{"formula": "bare Al(111)", "case": "surface Al atom (bonded to 9 Al, and to Zr of the adsorbate; 0.1 Å above the adsorbate-free surface's top heavy atom; one of 2 alike) beside intact adsorbed Zr(NMe2)4, coverage 0.91 per nm²", "xc": "PBEsol ΔSCF on r²SCAN+rVV10 geometries", "remark": "its lab check passed, but had no case like this", "Al 2p3/2 core-level binding energy (CLBE, Fermi-level reference, aligned to one measured peak) [eV]": 72.51, "Al 2p3/2 binding energy shift relative to the substrate peak [eV]": -0.14}
{"formula": "bare α-Al2O3(0001)", "case": "surface Al atom (bonded to 3 O, and to N of the adsorbate; 0.6 Å above the adsorbate-free surface's top heavy atom) beside the adsorbed product of the step NH3 → NH2* + H* (NH3 dissociates at a bond to H), coverage 0.73 per nm²", "xc": "PBEsol ΔSCF on r²SCAN+rVV10 geometries", "remark": "its calibration, in a metal, may not carry over; the product may have lower forms", "BE(Al 2p3/2) relative to E_vac of the surface prior to adsorption (single-line experimental calibration) [eV]": 77.99}
{"formula": "partially F-terminated AlN(0001) (three F to every four top Al atoms)", "case": "surface Al atom (bonded to 3 N, and to C of the adsorbate; 1.8 Å below the adsorbate-free surface's top heavy atom) beside reacted InMe3 (split into C2H6In (on Al and F) and CH3 (on Al)), adsorbed at an areal density of 1.00/nm²", "xc": "r²SCAN ΔSCF on r²SCAN+rVV10 geometries", "remark": "its lab check passed, but had no case like this; the slab has an unscreened polarization field; the slab's own field lowers the top's lines by roughly 0.55 eV against the substrate's; its calibration, in a metal, may not carry over; other products may be lower", "BE(Al 2p3/2) relative to E_vac of the surface prior to adsorption (single-line experimental calibration) [eV]": 80.40}